compound & system & functional & remark & result \\
\hline
α-cristobalite SiO₂(101) surface with 4.9 single silanol groups per nm² & band of the bend of OH bonded to Mg and Si (mixed with the Si-O stretch of OH bonded to Mg and Si; the lower in wavenumber of 2 such; one mode per cell) at the reacting site after the step Mg-O-H* + HfCl4 → Mg-O-HfCl3* + HCl (earlier: MgCp2 binds at O-H and loses Cp as CpH, then H2O replaces the grafted group's Cp with OH, releasing CpH), 1.6 nm² supercell & rev-vdW-DF2 & not checked against measurements; the product may have lower forms & infrared intensity (per cell, field normal to the surface) 19 km/mol \\
Si(111), with one OH on each top Si atom & band of the torsion of OH bonded to Si (2 modes per cell) at the reacting site before the step O-H* + SiMe3(NMe2) → O-SiMe3* + HNMe2, 1.2 nm² cell & GGA-PBEsol & not checked against measurements; an idealized termination; less sure, as it couples to atoms that were held; rough, from few k-points & infrared intensity (per cell, summed over both in-plane directions) 2.1 km/mol \\
β-Si₃N₄(0001) with surface densities of 6.0 nm⁻² for NH₂ and 6.0 nm⁻² for NH & band of the rock of NH2 bonded to Hf and Si (mixed with the Si-N stretch of NH2 bonded to Hf and Si; one mode per cell) at the reacting site before the step N-HfCl(NH2)2* + NH3 → N-Hf(NH2)3* + HCl (earlier: HfCl4 binds at N-H and loses Cl as HCl, then NH3 replaces the grafted group's Cl with NH2, releasing HCl (twice)), 1.5 nm² supercell & r2SCAN+rVV10 & not checked against measurements; less sure, as it couples to atoms that were held & infrared intensity (per cell, field normal to the surface) 9.2 km/mol \\